Computed values

Task: estimate the r2SCAN ΔSCF on r2SCAN+rVV10 geometries result for a C atom (bonded to 3 H and C) of intact adsorbed butanal on Ru(0001) (clean surface) (coverage 0.99 per nm²) (remark: not checked against measurements).
Answer: initial-state part of the C 1s shift (relative to C bonded to 3 H and C in gaseous butanal, after adding the adsorbate-free surface's work function) 0.91 eV

Task: estimate the r2SCAN ΔSCF on r2SCAN+rVV10 geometries result for a C atom (bonded to 3 H and C) of intact adsorbed BuNH2 on Cu(111) (clean surface) (coverage 1.14 per nm²) (remark: not checked against measurements).
Answer: initial-state part of the C 1s shift (relative to C bonded to 3 H and C in gaseous BuNH2, after adding the adsorbate-free surface's work function) 1.00 eV

Task: estimate the r2SCAN ΔSCF on r2SCAN+rVV10 geometries result for a C atom (in C2F3O2; bonded to 2 O and C) of the adsorbed product of the step OH* + CF3COOH → O2CCF3* + H2O on hydroxylated (0001) surface of α-Al2O3 with a bridging OH density of 15.3 nm⁻² (coverage 0.73 per nm²) (remark: not checked against measurements; the product may have lower forms).
Answer: initial-state part of the C 1s shift (relative to C bonded to 2 O and C in gaseous CF3COOH) -1.40 eV

Q: What does r2SCAN ΔSCF on r2SCAN+rVV10 geometries give for a C atom (bonded to H, 2 C and Zr; one of 5 alike) of intact adsorbed ZrCp(NMe2)3 on p(2×2) asymmetric-dimer reconstruction of clean Si(100) (coverage 0.85 per nm²) (remark: not checked against measurements; partly dissociated, with a bond stretched by over 18%)?
A: The initial-state part of the C 1s shift (relative to C bonded to H, 2 C and Zr in gaseous ZrCp(NMe2)3) is 1.94 eV.

Q: What does r2SCAN ΔSCF on r2SCAN+rVV10 geometries give for a C atom (bonded to H, 2 C and Hf; one of 10 alike) of intact adsorbed HfCp2Cl2 on Mo(110) (clean surface) (coverage 0.89 per nm²) (remark: not checked against measurements; at best metastable, as a reacted form is lower)?
A: The initial-state part of the C 1s shift (relative to C bonded to H, 2 C and Hf in gaseous HfCp2Cl2, after adding the adsorbate-free surface's work function) is 1.29 eV.

Q: What does r2SCAN ΔSCF on r2SCAN+rVV10 geometries give for a C atom (in CH3In; bonded to 3 H and In) of reacted InMe3 (split into CH3In (on Ir) and 2 × CH3 (on Ir)) on Ir(111) (clean surface) (coverage 0.98 per nm²) (remark: not checked against measurements; other products may be lower)?
A: The initial-state part of the C 1s shift (relative to C bonded to 3 H and In in gaseous InMe3, after adding the adsorbate-free surface's work function) is 1.86 eV.

Q: What does r2SCAN ΔSCF on r2SCAN+rVV10 geometries give for a C atom (bonded to 2 H and 2 C) of intact adsorbed EtCOOH on clean TiN(100) (coverage 0.86 per nm²) (remark: not checked against measurements; at best metastable, as a reacted form is lower)?
A: The initial-state part of the C 1s shift (relative to C bonded to 2 H and 2 C in gaseous EtCOOH, after adding the adsorbate-free surface's work function) is 0.23 eV.

Task: estimate the r2SCAN ΔSCF on r2SCAN+rVV10 geometries result for a C atom (bonded to H and 2 N; C-N 1.33 to 1.34 Å) of intact adsorbed 1,2,4-triazole on amorphous HfO2 with 6.7 OH per nm² (coverage 0.84 per nm²) (remark: not checked against measurements; one small patch, and a learned potential made the glass).
Answer: initial-state part of the C 1s shift (relative to C bonded to H and 2 N in gaseous triazole, 1.32 and 1.34 Å from its heavy neighbours) 0.45 eV

Q: What does r2SCAN ΔSCF on r2SCAN+rVV10 geometries give for a C atom (bonded to 3 H and Si; one of 3 alike) of intact adsorbed SiHMe3 on clean NiAl(110) (coverage 1.08 per nm²) (remark: not checked against measurements)?
A: The initial-state part of the C 1s shift (relative to C bonded to 3 H and Si in gaseous SiHMe3, after adding the adsorbate-free surface's work function) is 1.09 eV.

Task: estimate the PBEsol ΔSCF on HSE06 geometries result for a C atom (bonded to 4 Si at 1.82 to 1.87 Å; 2.6 Å from the defect's centre; 1.5 Å into the 4H-SiC from the interface at the Si face (0001) of 4H-SiC) at a C dangling bond (backed by three Si, a C adatom on the hollow site) (charge 0; spin moment 1 μB; 0.4 Å into the amorphous SiO2 from the interface at the Si face (0001) of 4H-SiC) in a stack of SiO2/4H-SiC (polar faces, model 3) (remark: atoms' shifts narrowly missed their lab check; one small model of the interface).
Answer: initial-state part of the C 1s shift (relative to the same atom without the defect) 0.13 eV and final-state (screening) part of the C 1s shift (relative to the same atom without the defect) -0.08 eV